Calculated properties

Within r2SCAN+rVV10, the etch step (*O)2Si(OH)2 + H2O(g) → (*O)Si(OH)3 + *OH (H2O breaking the Si-O back bond; once the site has reacted with 1 H2O) on a-SiO2 slab carrying 1.4 free OH per nm² of surface (at the Si atom initially coordinated to four O atoms at 1.61, 1.62, 1.63 and 1.63 Å, breaking the 1.63 Å bond, 1.45 nm² supercell) (remark: one patch of a glass that a learned potential made; one site of one small amorphous model; the surface is metastable, as it has a lower form) is found to have a position of the slab's highest filled level prior to reaction, with the vacuum level set to zero of -7.64 eV, a lowest unoccupied level of the slab relative to the vacuum level before reaction of -1.88 eV and a dipole change Δμ per cell along the outward surface normal (TS minus starting surface) of -0.18 e Å.
Within RPBE//rev-vdW-DF2, the reaction Si2Cl6* → 2 SiCl3* on Si-terminated CoSi2(111) precovered with 2.7 (EtCp) per nm² (slab area 1.49 × 10⁻¹⁴ cm² per cell) (remark: only an estimate, as no saddle converged; the reactant is unbound in this method, so this means little) is found to have an intrinsic activation energy of the surface step, from the adsorbed reactant of 2.38 eV.
Within ωB97M-V//ωB97X-D3(BJ), the reaction of Si(CH3)3(OCH3) with CH3OH to form Si(CH3)2(OCH3)2 and CH4 in the gas phase is found to have an enthalpy of reaction at 298 K of -120.2 kJ/mol, a ΔG of reaction at 100 °C and 1 bar of -110.0 kJ/mol, a ΔG of reaction at 200 °C and 1 bar of -106.6 kJ/mol, a ΔG of reaction at 300 °C and 1 bar of -103.0 kJ/mol and a ΔG of reaction at 400 °C and 1 bar of -99.3 kJ/mol.
Within r2SCAN on HSE06 geometries, a Co_Si center in 3C-carborundum (3C polytype, charge -2, spin 3/2, about Td symmetry, nucleus: C with 4 Si at 1.87 to 1.90 Å, 4.77 Å from the atom with the most spin, mean of 12 alike) (remark: in a test radical the isotropic part was over 25% off the all-electron value) is found to have an A_iso(¹³C) of 4.63 MHz and an anisotropic ¹³C HFC A_aniso (A∥ = A_iso + 2A_aniso) of 0.43 MHz.
Within DD-RSH-CAM, I on S's site in Zn4SeS3 (P-43m) (an ordered alloy) (remark: this method missed its lab check) is found to have a max. stable charge state q of 1 e and a lowest stable charge state q of 0.00 e.
Within HSE06 on r2SCAN geometries, a Ga atom (neighbours O at 1.85, 1.86, 1.87 and 1.92 Å; nearest metal Zn at 2.81 Å; 4.06 Å from the defect) at an O vacancy with one H 4.3 Å away (charge 0; as H on metal; the missing O was bonded to 2 In and 2 Zn; the metals nearest to the vacant site are Zn at 1.9 Å, In at 2.1 Å, Zn at 2.2 Å, Zn at 2.6 Å and Zn at 3.2 Å) in amorphous In-Ga-Zn-O (In:Ga:Zn = 1:1:2) (remark: a learned potential made the glass; it may ionize in a larger cell; this form is never the stable one in HSE06) is found to have a local s spin magnetization inside the PAW sphere of 0.006 electrons, a p-orbital spin population in the atom's PAW sphere of 0.005 electrons and a l = 2 spin population in the atom's PAW augmentation sphere of 0.001 electrons.
Within r2SCAN+rVV10, a free-standing (111) film of 5 cation layers cut from cubic (fluorite, Fm-3m) CeO2 (at +2% biaxial strain, bare) (remark: not checked against measurements; the k-mesh can miss a band edge) is found to have a mean ionization potential (IP) of the top and bottom surfaces of 6.40 eV, a mean electron affinity of the two faces of 4.37 eV and a theoretical electronic band gap (counting any surface states) of 2.03 eV.
Within HSE06 hybrid DFT, the Bi_Si-Se_Si associate in Si (elemental silicon) (charge 0, spin 1/2, about C3v symmetry, nucleus: Si with 4 Si at 2.35 to 2.36 Å, 3.85 Å from the atom with the most spin, mean of 3 alike) (remark: probably depends on the cell's size) is found to have a Voronoi atomic spin population ρ of 0.010 electrons, an integrated s spin density inside the atomic PAW sphere of 0.001 electrons and a p-orbital spin population in the atom's PAW sphere of 0.001 electrons.
Within HISS, a H_i center in cubic BN (boron nitride) (F-43m) (overall spin moment 0 μB when the defect charge is +1, 1 μB when it is 0) (remark: such values missed their lab check) is found to have a vertical emission energy for radiative electron capture at charge state +1 of 1.15 eV, a vertical optical ionization energy, electron to the conduction band, initial charge state 0 of 3.14 eV, a vertical transition energy for radiative hole capture, initial charge state 0 of 3.52 eV and an E_opt (vertical), hole photoionization to the valence band from charge +1 of 5.50 eV.
A surface O atom (bonded to Hf, and to O of the adsorbate; 0.1 Å below the adsorbate-free surface's top heavy atom) beside intact adsorbed RuO4 on HfO2(001) (monoclinic, clean surface) (adsorbed at a surface density of 0.95 × 10¹⁴ per cm²) was studied in r2SCAN ΔSCF on r2SCAN+rVV10 geometries (remark: its lab check passed, but had no case like this; the surface is metastable, as it has a lower form; a bond of the surface opens), where its initial-state contribution to the O 1s core-level shift relative to the substrate peak equals 1.49 eV.
A N_O center in c-diindium trioxide (charge +2, spin 1/2, about C1 symmetry, nucleus: In with 5 O at 2.14 to 2.19 Å and 1 N at 2.29 Å, 2.29 Å from the atom with the most spin) was studied in HSE06 hybrid DFT (remark: the isotropic part lacks core polarization), where its smallest-magnitude principal component of the indium-115 hyperfine interaction equals -99.6 MHz, its principal ¹¹⁵In hyperfine coupling constant of intermediate magnitude equals -106 MHz and its A(¹¹⁵In) principal value (largest in magnitude) equals -108 MHz.
Within r2SCAN+rVV10, an Al atom (bonded to 3 Cl, and to 2 N and Ga of the surface) of intact adsorbed AlCl3 on pristine GaN (10-10) facet (adsorbed at a surface density of 1.01 × 10¹⁴ per cm²) (remark: at best metastable, as a reacted form is lower) is found to have a minimum Al–Cl bond length of 2.15 angstrom, a longest Al-Cl bond distance of 2.40 angstrom, an interatomic distance of the Al-N bond (adsorbate to substrate) of 2.02 angstrom, an interatomic distance of the Al-Ga bond (adsorbate to substrate) of 2.53 angstrom and a z coordinate relative to the highest non-hydrogen atom of the slab without adsorbate of 1.3 angstrom.
The band of the rock of CH3 bonded to N (the highest in wavenumber of 3 such; one mode per cell) at the reacting site after the step SiMe3(NMe2) → SiMe3* + NMe2* on bare Cu(111) surface (computational cell 0.9 nm² in area) was studied in r2SCAN+rVV10 (remark: the product may have lower forms), where its contribution of the assigned motion to the band equals 78 %.
O trapped at a vacancy of Ti in Ti2AlN (P63/mmc) (O next to 3 Al and 1 Ti, including the vacancy's formation, O taken from O2 gas, removed Ti referred to the pure element) was studied in RPBE on rescaled r2SCAN geometries (remark: not checked against measurements), where its solution energy without ZPE correction equals -0.03 eV and its impurity solution energy after r2SCAN zero-point correction equals 0.01 eV.
An In atom (bonded to 6 O at 2.09 to 2.45 Å) in amorphous In-Ga-Zn-O (In:Ga:Zn = 2:3:1) (quenched structure 5, no defects) was studied in HSE06 on r2SCAN geometries (remark: such values missed their lab check, which had only other elements; a learned potential made the glass), where its C_Q(¹¹⁵In) equals 282 MHz.
Within RPBE//r2SCAN+rVV10, the reaction N-Ta(NtBu)(NEt2)2* + N2H4 → N-Ta(NtBu)(NEt2)(NHNH2)* + HNEt2 (co-reactant's ligand exchange; following N-H* + Ta(NtBu)(NEt2)3 → N-Ta(NtBu)(NEt2)2* + HNEt2; the grafted Ta is bonded to one NH of the surface) on β-Si3N4(0001) with NH2 at 6.0 × 10¹⁴ cm⁻² and NH at 6.0 × 10¹⁴ cm⁻² (simulation box cross-sectional area: 1.50 nm2) (remark: r2SCAN+rVV10 missed its lab check on barriers; a higher saddle may lie on the way; includes a rearrangement after desorption) is found to have an overall Ea (max. rise from any state to a later state, incl. desorption) of 1.50 eV.
Within ωB97M(2) with measured sublimation enthalpies, the reaction Ru(CH2CHCHCH2)(PhEt)(g) → Ru(s) + cyclo[C(CHCH2)CHCHCHCHCH](g) + 2 C2H4(g) (PhEt: ethylbenzene) (remark: the same calculation in ωB97M-V missed its lab check) is found to have a ΔH_298K for the reaction of 1.07 eV.
Within r2SCAN meta-GGA, an O atom (bonded to 1 Ga and 2 Zn; 2.74 Å from the defect) at an O vacancy holding one H (charge +1; as H on metal; the missing O was bonded to 2 Ga and 1 Zn; nearest metals Ga at 1.5 Å, Ga at 2.1 Å, Zn at 2.3 Å, Ga at 3.3 Å and Ga at 3.4 Å) in amorphous Ga-Zn oxide (Ga:Zn = 1:1) (remark: such values missed their lab check; a learned potential made the glass) is found to have a ¹⁷O quadrupolar coupling constant C_Q of -2.86 MHz and a ηQ of 0.47.
the reaction 3 MoO2Br2(g) + (CH3)3CNH2(g) → MoN(s) + 2 MoOBr3(g) + 4 CO(g) + 11/2 H2(g) was studied in r2SCAN+rVV10//rev-vdW-DF2 (remark: this method missed its lab check, putting depositions too far uphill), where its ΔE_rxn (electronic) equals 9.03 eV, its reaction free energy at 200 °C with each gas at 1 bar equals 2.73 eV, its reaction free energy at 300 °C with each gas at 1 bar equals 1.69 eV and its reaction free energy at 400 °C with each gas at 1 bar equals 0.64 eV.
Within HSE06 on r2SCAN geometries, an In atom (bonded to 5 O at 2.03 to 2.39 Å) in non-crystalline In-Zn oxide of metal composition In:Zn = 5:1 (quenched structure 5, no defects) (remark: such values missed their lab check, which had only other elements; a learned potential made the glass; the sign means little, as η is near 1) is found to have a C_Q(¹¹⁵In) of -335 MHz.
the reaction Al(N(CH3)2)2(Cp)* → Al(N(CH3)2)2* + (Cp)* on Al-terminated D023-ZrAl3(110) was studied in rev-vdW-DF2 (remark: this method puts whole depositions too far uphill), where its reaction energy E_rxn, non-interacting separate adsorbates equals -0.18 eV.
gaseous CF2ClI (name: chlorodifluoroiodomethane) was studied in binary-encounter-Bethe (BEB) theory on G0W0 levels//ωB97X-D3(BJ) (remark: not checked against measurements), where its electron energy E_max at peak ionization cross section equals 77 eV.
Within rev-vdW-DF2, the reaction ScCp2Cl* → ScCp2* + Cl* on Al/Sc-terminated Al3Sc(111) precovered with 10.3 Sc per nm² (slab area 2.03 × 10⁻¹⁴ cm² per cell) (remark: this method missed its lab check on clean surfaces' barriers; the program warned about an electronic state; an adsorbed state may be short-lived; it may split as it lands) is found to have an intrinsic activation energy of the surface step, from the adsorbed reactant of 0.13 eV.
WCl5 adsorbed on bare C54-TiSi2(001) (coverage 0.64 per nm², intact) was studied in rev-vdW-DF2 (remark: not checked against measurements; the thin slab distorts; the surface is metastable, as it has a lower form; at best metastable, as a reacted form is lower in r2SCAN+rVV10), where its adsorption energy (negative if bound) equals -6.45 eV.